Calculations on a surface N atom (bonded to 5 Ti, and to Ta of the adsorbate; level with the adsorbate-free surface's top heavy atom) beside the adsorbed product of the step TaCl5 → TaCl4* + Cl* on TiN(100) (clean surface) (θ = 0.86 nm⁻²) with r2SCAN ΔSCF on r2SCAN+rVV10 geometries (remark: its lab check passed, but had no case like this; the product may have lower forms) yield a core-level N 1s binding energy (from the Fermi level, calibrated to one measured line) of 398.08 eV, a core-level N 1s binding-energy shift (relative to the substrate's own line) of 0.86 eV, an initial-state part of the N 1s shift (relative to the substrate's own line) of 0.78 eV and a final-state (screening) part of the N 1s shift (relative to the substrate's own line) of 0.08 eV.
With B2GP-PLYP-D3(BJ)//ωB97X-D3(BJ), we obtain for the gas-phase dissociative ionization e⁻ + TeH(NiPr2) → Te(NiPr2)⁺ + H + 2 e⁻ (remark: not checked against measurements; a ground state's spin is unsure) a thermochemical threshold energy at 0 K of 9.36 eV.
Calculations on the reaction O-SiHMe(OEt)* + O3 → O-SiMe(OEt)(OOOH)* (oxidant's insertion; following O-H* + SiHMe(OEt)2 → O-SiHMe(OEt)* + EtOH; the grafted Si is bonded to one O of the surface) on α-cristobalite SiO2(101) with 4.9 single silanols per nm² (1.63 nm² cell) with RPBE//r2SCAN+rVV10 (remark: not checked against measurements; one determinant describes ozone poorly) yield an activation barrier (from the adsorbed state) of 0.02 eV, a transition-state energy (relative to the separated reactants) of 0.24 eV, a reverse barrier of 3.08 eV and an overall barrier (largest rise from any state to a later one) of 0.24 eV.
Calculations on one NO molecule in As2Se3 in the amorphous state (guest in the most stable position of one cell, its centre 2.7 Å from the nearest atom of the empty glass, nearest guest–host pair N–Se at 2.91 Å) with rev-vdW-DF2 on r2SCAN+rVV10 geometries (remark: not checked against measurements; a learned potential made the glass; the search can miss sites where the gas takes an electron or reacts) yield a solution energy (from the free gas, negative if bound) of -0.32 eV.
Calculations on an ordered monolayer of the amine C8H19N (R-NH2 → RNH2*, R = octyl) on bare Pd(111) (4.36 molecules per nm², 2 per cell) with optB88-vdW on rev-vdW-DF2 geometries (remark: not checked against measurements; r2SCAN+rVV10's magnetism here may be an artefact) yield a reaction energy per molecule (from the uncoated surface and the gas, negative if favourable) of -1.75 eV.
With a mean-field microkinetic model on rev-vdW-DF2 (worse than guessing on published processes), we obtain for thermal ALD of TiSi2 on Si-terminated C49-TiSi2(021) (axes a < c < b) from Ti(N(CH3)2)2Cl2, then SiH2Cl2 (doses: 10 Pa for 2 s then 100 Pa for 10 s, with 5 s purges) (remark: this model missed its lab check; growth from the precursor alone may be false; the model has no sink for the precursor's carbon, so any that stays limits growth; some by-products' volatility is assumed; no growth of TiSi2, with solid Si3N4 favoured; that may be false, as this functional puts deposition too far uphill) a net Si growth per cycle (100 °C) of 0.00 atoms/nm² and a net Ti growth per cycle (100 °C) of 0.00 atoms/nm².
With optB88-vdW//rev-vdW-DF2, we obtain for cyclo[C(CHCH)CHCHCHCH] adsorbed on Al-terminated Ni2Al3(10-11) (remark: the same calculation in rev-vdW-DF2 missed its lab check) a formation energy (against CH4(g) and H2(g)) of 6.38 eV.
Calculations on the V_As defect in cubic BAs in F-43m (spin-polarized, total moment 0 μB at charge state +1 and 1 μB at charge state 0) with DD-r2SCAN (remark: the same atoms are lower as another defect) yield a mass-weighted displacement ΔQ between the charge states (+1/0) of 0.78 amu^½ Å and a largest displacement of an atom between the charge states (+1/0) of 0.04 Å.
Calculations on Si2Cl6* → SiCl2SiCl3* + Cl* on Co/Si-terminated CoSi(100) with 1.9 Cp/nm² preadsorbed (lateral cell area: 1.56 nm²) with RPBE//rev-vdW-DF2 yield an energy of the transition state relative to the gas-phase reactant of 0.19 eV.
With r²SCAN, we obtain for an O atom (bonded to 3 In; 3.32 Å from the defect) at an O vacancy (charge 0; the missing O was bonded to 4 In; nearest metals In at 1.4 Å, In at 2.0 Å, In at 2.4 Å, In at 2.5 Å and Zn at 3.3 Å) in amorphous In-Zn oxide (In:Zn = 1:1) (remark: such values missed their lab check; a learned potential made the glass) a quadrupole coupling C_Q of ¹⁷O of 6.17 MHz and a field-gradient asymmetry η of 0.48.
With PBE0-D4//rev-vdW-DF2, we obtain for gaseous MnC12H17N3 in the saturated vapor over solid Mn2(C7H12N3)2(C5H5)2 (C7H12N3 has SMILES C1CN=C2[N-]CCCN2C1) (molecular solid, P-1, 1 f.u. per primitive cell) (remark: the same calculation in rev-vdW-DF2 missed its lab check on differences between like compounds; melting and decomposition are ignored; this method overstates metal-organics' vapor pressures, on average over tenfold; the crystal's bond lengths may be wrong, to judge by measurements; a very soft mode may overstate the entropy and pressure) a mole fraction (at the temperature where the vapor pressure is 1 Torr) of 0.075.
Calculations on the etch step (*N)2(*NH)SiF + HF(g) + H2O(g) → (*N)(*NH)SiF2 + *NH + H2O(g) (HF breaking the Si-N back bond (to *N), with H2O as the proton's relay) on a-Si3N4 (4.3 F nm⁻², 4.3 NH nm⁻²) (Si site with initial bond lengths Si-F 1.59 Å and Si-N 1.69, 1.80, 1.84 Å, breaking the 1.80 Å bond, 1.16 nm² cell) with r2SCAN+rVV10 (remark: not checked against measurements; a better way to the gas may need less; a ligand bridges two atoms, which the equation doesn't show; its edge-sharing tetrahedra may be unusually reactive; one patch of a glass that a learned potential made; one site of one small amorphous model; the surface is metastable, as it has a lower form) yield a desorption energy of the gaseous product of 0.54 eV.